First-principles data

Task: estimate the r2SCAN meta-GGA result for Zr4CN in Imma.
Answer: bulk modulus 139 GPa

Task: estimate the r2SCAN+rVV10 result for Mn6AlGe in P4/mmm.
Answer: bulk modulus 123 GPa